AlLa2O6Ru (space group No. 123) was studied in vdW-DF (remark: doubtful), where its largest local spin magnetic moment μ_spin equals 0.306 μB.

Fe3Li4NiO8 (space group No. 166) was studied in WC, where its largest local spin magnetic moment μ_spin equals 1.277 μB.

FeO2Zn (space group No. 12) (on the lattice of FeNiO2) was studied in DFT-PBE, where its largest local spin magnetic moment μ_spin equals 3.255 μB.

cobalt gallate (space group No. 227) was studied in DFT (r2SCAN), where its largest local spin magnetic moment μ_spin equals 2.660 μB.

Gd2P4SrTl2 (space group No. 58) was studied in PBE+U, where its largest local spin magnetic moment μ_spin equals 6.870 μB.

sodium chromite (space group No. 12) was studied in DFT-PBEsol, where its largest local spin magnetic moment μ_spin equals 2.311 μB.

Mg4N4V (space group No. 215) was studied in hybrid DFT (HSE06) (remark: doubtful: the run may have ended in a false, metastable or unconverged electronic or spin state), where its largest local spin magnetic moment μ_spin equals 1.239 μB.

Ti2NbVO8 (space group Cmm2) (+2.4% uniaxial strain along [010]) was studied in DFT-PBE, where its largest local spin magnetic moment μ_spin equals 1.264 μB, its strain energy Es equals 5.168 meV per atom and its stress along the uniaxial loading direction (positive for tension) equals 6.220 GPa.

HfS6VZr (space group No. 156) was studied in DFT-PBEsol, where its largest local spin magnetic moment μ_spin equals 1.248 μB.

Within hybrid DFT (HSE06), ZrVSe4 (space group Pc) is found to have a largest local spin magnetic moment μ_spin of 1.614 μB.

Within PBE+U, B2BaMn2O7 (space group No. 1) is found to have a largest local spin magnetic moment μ_spin of 3.960 μB.

manganese aluminate spinel (space group No. 227) was studied in DFT-PBEsol, where its largest local spin magnetic moment μ_spin equals 3.803 μB. Experimentally, it has an ordered moment of 3.91 μB (cubic, for Mn, 4.2 K).

YBi2FeO6 (space group R3) (on the lattice of LaBi2FeO6) was studied in rSCAN, where its largest local spin magnetic moment μ_spin equals 4.086 μB.

Within DFT (LDA), Cr2O3 (space group R-3c) is found to have a largest local spin magnetic moment μ_spin of 2.689 μB. In experiments on Cr2O3 (R-3c), the ordered moment is 2.8 μB (corundum, for Cr, neutron diffraction).

MgO8ScV3 (space group No. 9) was studied in PBE+U, where its largest local spin magnetic moment μ_spin equals 1.840 μB.

NiO6Ti2Zn (space group No. 146) was studied in r2SCANh, where its largest local spin magnetic moment μ_spin equals 1.694 μB.

Within DFT-PBEsol, CrNaSe2 (space group No. 12) (at 2 GPa) (remark: not the ground state) is found to have a largest local spin magnetic moment μ_spin of 2.715 μB. In experiments on CrNaSe2 (R-3m) at ambient pressure, the ordered moment is 2.36 μB (for Cr, powder neutron diffraction).

chromium(II) bromide (space group No. 12) was studied in hybrid DFT (HSE06) (remark: not the ground state), where its largest local spin magnetic moment μ_spin equals 3.796 μB.

Within DFT-PBE, C6Cr21Mo2 (space group No. 225) is found to have a largest local spin magnetic moment μ_spin of 0.180 μB.

Within DFT-PBEsol, AsFeO3 (space group No. 160) (remark: not the ground state) is found to have a largest local spin magnetic moment μ_spin of 3.956 μB.

EuGdLiTe3 (space group No. 62) was studied in PBE+U, where its largest local spin magnetic moment μ_spin equals 6.890 μB.

Within PBE+U, Ni3O7Sb2 (space group No. 36) is found to have a largest local spin magnetic moment μ_spin of 1.780 μB.

Within DFT-PBE, FeSi3Y2 (space group No. 194) is found to have a largest local spin magnetic moment μ_spin of 1.540 μB.

CrTiNbN3 (space group P-3m1) was studied in hybrid DFT (HSE06), where its largest local spin magnetic moment μ_spin equals 2.647 μB.